{"formula": "Sc4Ni3C5", "sg": "C2/m, #12", "xc": "r2SCAN", "D(E_F) [per eV per atom]": 0.37}
{"formula": "Sc2HfNi4Ge2Si2", "sg": "Immm, #71", "xc": "r2SCAN", "unscreened Drude plasma frequency ħω_p [eV]": 2.79, "minimum Drude plasma frequency over polarization directions [eV]": 2.36, "first (lowest) plasmon energy [eV]": 18.26, "solar absorptance of an opaque sample [%]": 48, "daylight transmittance of a 10 nm film [%]": 24, "width of the energy range where the principal components of Re ε differ in sign [eV]": 0.00}
{"formula": "Nb2Si2O8(SO4)", "sg": "Cc, #9", "xc": "r2SCAN", "average QTAIM atomic volume of Nb [Å^3]": 9.0, "average QTAIM atomic volume of Si [Å^3]": 2.8, "average QTAIM atomic volume of S [Å^3]": 3.4, "average QTAIM atomic volume of O [Å^3]": 16.8}
{"formula": "Na2Cr2O7·2H2O", "sg": "P21, #4", "xc": "HSE06", "calculated band gap [eV]": 4.3}
{"formula": "Cs2CuI3Br", "sg": "Immm, #71", "xc": "r2SCAN+rVV10", "minimum copper–iodine bond distance d_min [Å]": 2.70, "minimum copper–bromine bond distance d_min [Å]": 2.81, "minimum cesium–bromine bond distance d_min [Å]": 3.70}
{"formula": "Pt2Bi5", "sg": "C2/c, #15", "xc": "r2SCAN+rVV10", "(ρλ)_max (worst transport axis) [×10⁻¹⁶ Ω m²]": 24.5}
{"formula": "GdTbCu2O4", "sg": "P-3m1, #164", "xc": "r2SCAN shifted to the HSE06 gap", "refractive index extrapolated to infinite wavelength": 2.08, "optical dielectric constant": 4.32, "index of refraction n for 589 nm light": 2.17, "long-wavelength refractive-index anisotropy": 0.139, "birefringence at 589 nm": 0.177, "Abbe coefficient": 16}
{"formula": "Y2Rh4ZnGa3", "sg": "P-4m2, #115", "xc": "r2SCAN", "Y-4d N(E_F) per eV per Y atom": 0.60, "Rh-4d N(E_F) per eV per Rh atom": 0.34, "Zn-3d N(E_F) per eV per Zn atom": 0.012, "Ga-4s N(E_F) per eV per Ga atom": 0.051, "Ga-4p N(E_F) per eV per Ga atom": 0.41}
{"formula": "C14H28N2O6", "sg": "P-1, #2", "xc": "r2SCAN+rVV10", "m_e* [m₀]": 27.00}
{"formula": "CeMn4Al8", "sg": "I4/mmm, #139", "xc": "r2SCAN", "plasma frequency ω_p [eV]": 2.17, "root-mean-square Fermi velocity [×10⁵ m/s]": 2.53, "electrical resistivity times electron MFP [×10⁻¹⁶ Ω m²]": 28.9, "ħω_p,min [eV]": 2.01, "largest intraband plasma frequency [eV]": 2.46, "product of resistivity and electron mean free path along the most favourable axis [×10⁻¹⁶ Ω m²]": 20.8}
{"formula": "La2PtCu3Sn4", "sg": "P-4m2", "xc": "r2SCAN", "D(E_F) [per eV per atom]": 0.41}
{"formula": "La8Te4SeS3", "sg": "R-3m, #166", "xc": "r2SCAN+rVV10", "average QTAIM atomic volume of La [Å^3]": 23.9, "average QTAIM atomic volume of Te [Å^3]": 41.5, "average QTAIM atomic volume of Se [Å^3]": 32.0, "average QTAIM atomic volume of S [Å^3]": 28.7}